NiZr2S4 in C2/m | HSE06 hybrid DFT | maximum absolute site-projected moment within Ni spheres 0.99 Bohr magnetons
Ce3BiO4Cl4 in Pmm2 | HSE06 hybrid DFT | maximum absolute site-projected moment within Ce spheres 0.94 Bohr magnetons
NaCdF4 in P2_1/c | HSE06 hybrid DFT | maximum absolute site-projected moment within Cd spheres 0.25 Bohr magnetons | maximum absolute site-projected moment within F spheres 0.23 Bohr magnetons
CaAg2F5 in Pbcn | HSE06 hybrid DFT | maximum absolute site-projected moment within Ag spheres 0.32 Bohr magnetons | maximum absolute site-projected moment within F spheres 0.13 Bohr magnetons
Rb2Rh(CO3)2 in C2/m | HSE06 hybrid DFT | maximum absolute site-projected moment within Rh spheres 0.64 Bohr magnetons
NiOCl in Pmmn | HSE06 hybrid DFT | maximum absolute site-projected moment within Ni spheres 1.20 Bohr magnetons | maximum absolute site-projected moment within O spheres 0.16 Bohr magnetons
Li2AgMnCl6 in P1 | HSE06 hybrid DFT | maximum absolute site-projected moment within Mn spheres 4.30 Bohr magnetons | maximum absolute site-projected moment within Ag spheres 0.32 Bohr magnetons
Ag(O2)2F in C2/m | HSE06 hybrid DFT | maximum absolute site-projected moment within O spheres 0.55 Bohr magnetons